Computed values

4H-carborundum, Cl at the C position (Cl_C), 4H polytype, charge 0, spin 1/2, on the hexagonal site of C, about Cs symmetry, nucleus: C with 4 Si at 1.83 to 1.90 Å, 1.83 Å from the atom with the most spin by HSE06 -> principal ¹³C hyperfine value (smallest in size) 19.4 MHz, principal ¹³C hyperfine value (middle in size) 19.6 MHz, principal ¹³C hyperfine value (largest in size) 27.4 MHz, core-polarization part of the isotropic ¹³C hyperfine coupling -1.02 MHz